Calculated properties

Task: estimate the HSE06-D3(BJ)//r2SCAN+rVV10 result for the reaction H2S(g) → SH* + H* (dissociative adsorption) at two atoms of one trimer (bare As and bare As) on clean InAs(111)B(2×2) slab (in-plane supercell area 1.92 nm²) (remark: r2SCAN+rVV10 missed its lab check on barriers; other bonds change too).
Answer: ΔE‡_rev 0.29 eV

Task: estimate the rev-vdW-DF2//r2SCAN+rVV10 result for the reaction RuO3(OH)* + H2 → RuHO2(OH)2* on TiN(111), with a full layer of O in the places of the next N, and H on one O in three, carrying the product of O-H* + RuO4 → O* and (RuO4·H)* (0.93 nm² cell) (remark: not checked against measurements; the reference surface relaxed to a lower form).
Answer: transition-state energy referenced to the reactants at infinite separation 0.16 eV and reaction energy with the products still adsorbed, referenced to the separated reactants -1.11 eV

Task: estimate the r2SCAN result for an O atom (bonded to 2 In and 1 Zn; 3.39 Å from the defect) at interstitial H (charge -1; as H on metal; nearest metals In at 1.8 Å, In at 1.9 Å, Zn at 2.8 Å, Zn at 3.0 Å and Zn at 3.3 Å) in amorphous InGaZnO4 of low density (5.24 g/cm³) (remark: not checked against measurements; a learned potential made the glass; usually not the lowest form at this charge; includes a lasting rearrangement of the glass; without the cell's charged background, about 0.2 eV higher per unit of positive charge; with the core hole its sign may differ).
Answer: initial-state contribution to the O 1s binding energy shift from the average over O atoms in the defect-free film -0.53 eV and initial-state oxygen 1s core-electron binding energy minus that of the same atom without the defect 0.25 eV

Task: estimate the rev-vdW-DF2 result for the band of the Si-H stretch of SiH bonded to three Si (one mode per cell) at the reacting site after the step BH3(g) + H* → BH2* + H2(g) (at a surface Ge atom next to Si) on H/Si(001)-(2×1) (2.4 nm² per periodic cell) (remark: not checked against measurements; the product may have lower forms).
Answer: infrared intensity I_⊥ (per cell, field perpendicular to the surface plane) 10 km/mol